First-principles data

* powellite (calcium molybdate), under biaxial strain of +2% in the (001) plane: PBEsol lowest optical phonon frequency at Γ (imaginary shown as negative) 114.0 cm⁻¹, relative permittivity ε_r (electronic contribution, averaged over directions) 4.010, n_avg (long-wavelength limit, mean over directions) 2.003, optical anisotropy Δn (n_e − n_o) 0.006; vs measured: unstrained CaMoO4 (powellite, I41/a): size of the birefringence 0.011 (at 589 nm); unstrained CaMoO4 (powellite, tetragonal, I41/a): refractive index 1.974 (at 589 nm)
* BaYPd2Al4 (Amm2, orthorhombic): r2SCAN average volume per atom 21.8 Å³ per atom
* Sc2S2Se (Immm): HSEsol calculated direct band gap 2.522 eV
* Mg2Hg2Se3Te (P3m1, trigonal), under biaxial strain of +2% in the (0001) plane: r2SCAN relative change in the (0001) interplanar spacing -1.640 %
* Y2Ni2GeSi (P-6m2, hexagonal): PBEsol crystal density 6.258 g/cc, mean NN distance 2.562 Å, unit-cell parameter a 4.088 Å, c 7.261 Å, avg. NN distance at the Y site (12 neighbors) 2.977 Å
* LaYCu2In6 (Amm2): WC (remark: doubtful: it includes the strain energy of another functional's geometry) enthalpy of mixing ΔH_mix from the I4mm end members LaCuIn3 and YCuIn3 3.964 meV/atom
* YAgCuIn (F-43m, cubic): OFR2 calculated E_g 0.00 eV
* H8PNF2 (F-43m, cubic): TASK effective mass of electrons 0.84 m_0